Simulation summary

| Formula | Symmetry | experimental value | Method | Bulk elastic modulus [GPa] |
|---|---|---|---|---|
| Ga₄PAs₃ | Amm2 | - | DFT-PBEsol | 73 |
| Pt₃Ni₃Sn₂ | P4̄m2 | - | PET-OMat-S (machine-learned potential) | 178 |
| Sn₂GeSi | Pmm2 | - | DFT-PBE | 48 |
| Ti4In2BO | P-3m1 | - | MACE-MPA-0 (machine-learned potential) | 127 |
| magnesium niobate | Cmmm | - | MACE-MPA-0 (machine-learned potential) | 154 |
| CrCoSeTe | P3m1 | - | MACE-MPA-0 (machine-learned potential) | 75 |
| Cu₂ZnTiS₄ | I4̄2m | - | vdW-DF-cx | 87 |
| K2Ag2SeTe | P4mm | - | PBE+D3 | 25 |
| TiRuIrAl | P4mm | - | DFT-PBE | 220 |
| rock-salt GaAs | Fm-3m | GaAs (cubic, F-43m): bulk modulus 75 GPa | DFT-PBEsol | 81 |
| ZnHgSTe | P3m1 | - | PET-OMat-S (machine-learned potential) | 45 |
| YAlP₂ | P3m1 | - | DFT-PBE | 60 |
| Ge₃SSeTe | Cm | - | PET-MAD-S 1.6 (machine-learned potential) | 28 |
| K₄SnS₄ | P4̄3m | - | DFT-PBEsol | 19 |
| PtInSn | P4̄m2 | - | PET-OMat-S (machine-learned potential) | 89 |
| CoFeF₄ | Cmmm | - | SevenNet-0 (machine-learned potential) | 96 |